Calculated properties

## Ca3AlP3 in Cmce
DFT (r2SCAN) results
EFG Vzz (Al): -0.89 ×10²¹ V/m²
(Vxx − Vyy)/Vzz at the Al site: 0.71
abs(CQ) for Al: 3.15 MHz
position of the highest-frequency peak in the aluminum NQR spectrum: 0.873 MHz

## ZnFeSi4O10 in P4/ncc
r2SCAN+U shifted to the HSE06 gap results
refractive index n (λ → ∞): 1.66
electronic dielectric constant: 2.74
refractive index at 589 nm: 1.67
long-wavelength Δn: 0.005
birefringence value (Δn) at λ = 589 nm: 0.005
V-number: 54

## UFe2Ge2 in I4/mmm
DFT (r2SCAN) results
magnetic polarization J: 0.34 T
spin polarization of the density of states at the Fermi level: -44 %

## Sn₂(BF₄)F₃ in Pnma, orthorhombic
r2SCAN+rVV10 results
elastic tensor component C11: 20.1 GPa
elastic tensor component C12: 14.8 GPa
elastic tensor component C13: 18.2 GPa
elastic tensor component C22: 59.1 GPa
elastic tensor component C23: 12.3 GPa
elastic tensor component C33: 29.0 GPa

## C₁₀H₈Br₂Cl₂CuN₂ in P2₁/c, monoclinic
r2SCAN+rVV10 results
b-axis hole mass mh,b: 14 m_0

## Sr2ZnTaO6 in P21/c
DFT (r2SCAN) results
magnetic polarization J: 0.092 T
spin polarization of the density of states at the Fermi level: -88 %

## Ba₂MgB₂S₆ in R-3m, rhombohedral
DFT (r2SCAN) results
calculated electronic band gap: 1.1 eV

## BiNiPoO₆ in P-31c, trigonal
r2SCAN+U results
net magnetic moment μ: 0.0 Bohr magnetons per atom

## KYFeCl6 in C2
hybrid DFT (HSE06) results
max. abs. magnetic moment per Fe atom (within atomic spheres): 3.63 μB

## NaPrCr₂O₈ in I-4m2, tetragonal
hybrid DFT (HSE06) results
remark: 4f levels left out
calculated smallest direct band-gap energy Eg,dir: 3.63 eV

## Cs2MnGaH6 in P-3m1
DFT (r2SCAN) results
electron effective mass in the ab plane: 2.8 m_0
me*[001]: 0.77 m_0

## Nb₂Co₃Ga in P6₃/mmc, hexagonal
DFT (r2SCAN) results
reflectivity (450 nm): 57 %
reflectivity (550 nm): 58 %
reflectivity (633 nm): 59 %
reflectivity (650 nm): 59 %